DFT results

## CsVI3 (Pm-3m)
HSE06 results
calculated Eg^dir: 3.25 eV

## Tl4ZnB4O9 (C2)
HSE06 results
calculated Eg^dir: 2.46 eV

## Cs2Ag3I7 (Pm)
HSE06 results
calculated Eg^dir: 1.75 eV

## Rb3TaS4 (Pnma)
HSE06 results
calculated Eg^dir: 3.83 eV

## NbReO6 (I4)
HSE06 results
calculated Eg^dir: 2.08 eV

## lithium nitrate (R-3c)
r2SCAN+rVV10 results
calculated Eg^dir: 4.01 eV

## CsRbSnO3 (C2/c)
HSE06 results
calculated Eg^dir: 3.78 eV

## STO (R-3c)
HSE06 results
calculated Eg^dir: 3.40 eV
density: 5.16 g/cm³
energy above the convex hull of competing phases: -35 meV per atom
observed: SrTiO3 (Pm-3m): density = 5.1 g/cm³; SrTiO3 (cubic perovskite, Pm-3m): smallest direct gap = 3.75 eV (Γ-Γ)